Compound & Space group & Method & Volume [Å³/atom] \\
\hline
InGa7Se7S & P3m1 & rev-vdW-DF2 & 25.1 \\